Compound  Case  Method  Remark  Result
the gas-phase reaction CoCp(CO) + Si(OH)(CH3)(OSiH3)2 → CoH(OSi(CH3)(OSiH3)2)Cp(CO)  second reactant: a molecular model of a silanol beside a methyl; surface modeled: a low-k organosilicate  transition-state theory with Eckart tunneling on r2SCAN-D4//ωB97X-D3(BJ)  not checked against measurements; needs a change of spin, so may be far slower  log10 of the high-pressure-limit rate constant (cm³ molecule⁻¹ s⁻¹) for the singlet pathway at 100 °C -21.6; log10 of the high-pressure-limit rate constant (cm³ molecule⁻¹ s⁻¹) for the singlet pathway at 200 °C -20.9; log10 of the high-pressure-limit rate constant (cm³ molecule⁻¹ s⁻¹) for the singlet pathway at 300 °C -20.3; log10 of the high-pressure-limit rate constant (cm³ molecule⁻¹ s⁻¹) for the singlet pathway at 400 °C -19.9
the gas-phase reaction MoH2Cp2 + cyclo[OSiH2OSiH2OSiH2OSiH2] → MoH(OSiH2OSiH2OSiH2OSiH3)Cp2  second reactant: a molecular model of a siloxane ring of four Si; surface modeled: silica  transition-state theory with Eckart tunneling on PW6B95-D3(BJ)//ωB97X-D3(BJ)  not checked against measurements; part of the path wasn't followed, so the barrier may be higher  decadic logarithm of the reaction rate constant in cm³ per molecule per second at 100 °C in the high-pressure limit -41.8; decadic logarithm of the reaction rate constant in cm³ per molecule per second at 200 °C in the high-pressure limit -36.4; decadic logarithm of the reaction rate constant in cm³ per molecule per second at 300 °C in the high-pressure limit -32.8; decadic logarithm of the reaction rate constant in cm³ per molecule per second at 400 °C in the high-pressure limit -30.3